compound  space group  functional  phonon free energy at 50 K [meV per atom]  phonon free energy at 100 K [meV per atom]  phonon free energy at 200 K [meV per atom]  phonon free energy at 298 K [meV per atom]  phonon free energy at 600 K [meV per atom]  phonon free energy at 1000 K [meV per atom]
B2 cobalt aluminide  Pm-3m  DFT-r2SCAN  53  52  43  27  -65  -243
Na3AgO2  Ibam  DFT-r2SCAN  44  41  28  5  -106  -311
RbBi3S5  Pnma  r2SCAN+rVV10  25  18  -8  -44  -201  -467
rhombohedral lanthanum cobalt manganite  -  r2SCAN+U  59  57  46  28  -66  -248
ThTe3 (thorium tritelluride)  P2_1/m  r2SCAN+rVV10  16  8  -24  -67  -245  -541
Lu3(SeO3)4F  P63  DFT-r2SCAN  64  62  50  31  -65  -248
Lu6WO12  R-3  DFT-r2SCAN  61  59  48  29  -66  -248
CuGeO3 (copper germanate)  R-3  DFT-r2SCAN  73  71  61  44  -42  -210